With DFT-r2SCAN, we obtain for orthorhombic ScPd3Sn (Pnma, orthorhombic) a bulk modulus of 141 GPa.

Calculations on SiTeS (P-1) (temperature: 600, bands: hse06, carriers: holes, doping: 19) with strained cells' levels (r2SCAN, without spin-orbit coupling) yield a holes' deformation potential of 0.6 eV.